Ag5Ge2O6 in P-31m by r2SCAN meta-GGA -> interband ε2 (3 eV) 3.4, interband ε2 (5 eV) 4.1
barium strontium copper germanide BaSrCuGe3 in Fmmm, No. 69 by r2SCAN meta-GGA -> interband ε2 (0.5 eV) 14, interband ε2 (0.75 eV) 18, interband ε2 (1 eV) 17, interband ε2 (1.25 eV) 15, interband ε2 (1.5 eV) 14, interband ε2 (2 eV) 17
Pd-Ag-Au compound PdAgAu6 in P4/mmm, No. 123 by r2SCAN meta-GGA -> interband ε2 (3 eV) 7.8, interband ε2 (5 eV) 4.9
Mg-Cu-In compound MgCuIn in P-62m, No. 189 by r2SCAN meta-GGA -> interband ε2 (0.5 eV) 121, interband ε2 (0.75 eV) 82, interband ε2 (1 eV) 49, interband ε2 (1.25 eV) 32, interband ε2 (1.5 eV) 20, interband ε2 (2 eV) 28
La3Cu4Ga2 in C2/m by r2SCAN meta-GGA -> interband ε2 (3 eV) 8.6, interband ε2 (5 eV) 7.3
Y2Rh3Sb in P63/mmc by r2SCAN meta-GGA -> interband ε2 (0.5 eV) 79, interband ε2 (0.75 eV) 37, interband ε2 (1 eV) 32, interband ε2 (1.25 eV) 27, interband ε2 (1.5 eV) 25, interband ε2 (2 eV) 27
BaZn3Ge2 in C2/m by r2SCAN meta-GGA -> interband ε2 (3 eV) 19, interband ε2 (5 eV) 6.6
Pt-Zn compound Pt2Zn3 in C2/m, No. 12 by r2SCAN meta-GGA -> interband ε2 (0.5 eV) 31, interband ε2 (0.75 eV) 22, interband ε2 (1 eV) 22, interband ε2 (1.25 eV) 17, interband ε2 (1.5 eV) 13, interband ε2 (2 eV) 13
BaMgZnBi2 in P3m1 by r²SCAN+rVV10 -> interband ε2 (0.5 eV) 3.1, interband ε2 (0.75 eV) 2.8, interband ε2 (1 eV) 2.9, interband ε2 (1.25 eV) 3.7, interband ε2 (1.5 eV) 5.1, interband ε2 (2 eV) 13
Hg-Tl compound Hg3Tl in Pm-3m, No. 221 by r2SCAN meta-GGA -> interband ε2 (3 eV) 11, interband ε2 (5 eV) 3.1
Hf-Co-Ni-Sn compound HfCoNiSn in F-43m, No. 216 by r2SCAN meta-GGA -> interband ε2 (3 eV) 14, interband ε2 (5 eV) 14
La4Bi2TeSe in P2/m by r²SCAN+rVV10 -> interband ε2 (3 eV) 9.5, interband ε2 (5 eV) 8.8
LaSbAs2 in Cm, No. 8 by r²SCAN+rVV10 -> interband ε2 (0.5 eV) 13, interband ε2 (0.75 eV) 13, interband ε2 (1 eV) 17, interband ε2 (1.25 eV) 24, interband ε2 (1.5 eV) 21, interband ε2 (2 eV) 19
chromium iron aluminum boride CrFeAlB2 in Amm2, No. 38 by r2SCAN meta-GGA -> interband ε2 (3 eV) 13, interband ε2 (5 eV) 13
MgPdPtCu in F-43m by r2SCAN meta-GGA -> interband ε2 (0.5 eV) 21, interband ε2 (0.75 eV) 28, interband ε2 (1 eV) 33, interband ε2 (1.25 eV) 31, interband ε2 (1.5 eV) 26, interband ε2 (2 eV) 17
Zr-Cu-In compound Zr2CuIn in P4/mmm, No. 123 by r2SCAN meta-GGA -> interband ε2 (3 eV) 13, interband ε2 (5 eV) 11
Zr-Nb-Al compound Zr4NbAl3 in P4/mmm, No. 123 by r2SCAN meta-GGA -> interband ε2 (0.5 eV) 56, interband ε2 (0.75 eV) 35, interband ε2 (1 eV) 36, interband ε2 (1.25 eV) 40, interband ε2 (1.5 eV) 40, interband ε2 (2 eV) 29
BaRu4Ge4 in I4/m by r2SCAN meta-GGA -> interband ε2 (3 eV) 16, interband ε2 (5 eV) 8.2
Mo-Ni-Ir compound Mo2Ni6Ir in Fmmm, No. 69 by r2SCAN meta-GGA -> interband ε2 (3 eV) 22, interband ε2 (5 eV) 8.0
La3Pt8Bi in R3m by r2SCAN meta-GGA -> interband ε2 (3 eV) 18, interband ε2 (5 eV) 9.3
Au3Ge2Sb2 in P-1 by r2SCAN meta-GGA -> interband ε2 (0.5 eV) 146, interband ε2 (0.75 eV) 113, interband ε2 (1 eV) 78, interband ε2 (1.25 eV) 57, interband ε2 (1.5 eV) 37, interband ε2 (2 eV) 20
Ca-Ru-Cu-Ga compound Ca2RuCu3Ga4 in P-4m2, No. 115 by r2SCAN meta-GGA -> interband ε2 (0.5 eV) 51, interband ε2 (0.75 eV) 47, interband ε2 (1 eV) 54, interband ε2 (1.25 eV) 34, interband ε2 (1.5 eV) 26, interband ε2 (2 eV) 18
Ni3Ir in Cmmm by r2SCAN meta-GGA -> interband ε2 (3 eV) 13, interband ε2 (5 eV) 4.8
WIr8 in I4/mmm by r2SCAN meta-GGA -> interband ε2 (3 eV) 25, interband ε2 (5 eV) 8.8
W-Mo compound WMo9 in P4/mmm, No. 123 by r2SCAN meta-GGA -> interband ε2 (0.5 eV) 19, interband ε2 (0.75 eV) 20, interband ε2 (1 eV) 21, interband ε2 (1.25 eV) 18, interband ε2 (1.5 eV) 21, interband ε2 (2 eV) 30
Y2TaIr4Ge3 in P-4m2 by r2SCAN meta-GGA -> interband ε2 (3 eV) 15, interband ε2 (5 eV) 11
RhPdAl in I4mm by r2SCAN meta-GGA -> interband ε2 (0.5 eV) 32, interband ε2 (0.75 eV) 30, interband ε2 (1 eV) 29, interband ε2 (1.25 eV) 28, interband ε2 (1.5 eV) 23, interband ε2 (2 eV) 18
Ta-V-W compound TaVW4 in P4/mmm, No. 123 by r2SCAN meta-GGA -> interband ε2 (3 eV) 20, interband ε2 (5 eV) 22
Ca2Pt4Si3As in P-4m2 by r2SCAN meta-GGA -> interband ε2 (3 eV) 5.9, interband ε2 (5 eV) 6.3
Mg-Au-Ga compound Mg3Au2Ga2 in Cmmm, No. 65 by r2SCAN meta-GGA -> interband ε2 (3 eV) 9.3, interband ε2 (5 eV) 2.7
La-Ni-Sn compound La3Ni4Sn2 in C2/m, No. 12 by r2SCAN meta-GGA -> interband ε2 (0.5 eV) 61, interband ε2 (0.75 eV) 42, interband ε2 (1 eV) 31, interband ε2 (1.25 eV) 22, interband ε2 (1.5 eV) 23, interband ε2 (2 eV) 20
Ta-W compound TaW2 in Cmcm, No. 63 by r2SCAN meta-GGA -> interband ε2 (3 eV) 19, interband ε2 (5 eV) 18